baddeleyite (zirconia), C_{O}–N_{O} center, charge +2, spin 1/2, on the O site with 3 Zr at a mean 2.09 Å and the O site with 3 Zr at a mean 2.09 Å, about C1 symmetry, nucleus: Zr with 5 O at 2.06 to 2.18 Å, 1 N at 2.28 Å and 1 C at 2.29 Å, 2.29 Å from the atom with the most spin / r2SCAN on HSE06 geometries (remark: hardly checked against measurements for such a metal; much of the isotropic part may be the PAW potential's error; the isotropic part is numerically unsure by about 3 MHz; the orbital term is left out, and may be large; the isotropic part lacks core polarization; in a test radical the isotropic part was over 25% off the all-electron value) / ⁹¹Zr isotropic hyperfine coupling constant: 16.7 MHz